Computed values

Calculations on an In substitutional on Sn in SnSr2O4 (Cmce, no. 64) (1 in 4) with AM05 (remark: doubtful: it includes the strain energy of another functional's geometry) yield a ΔE_sub of 2.72 eV.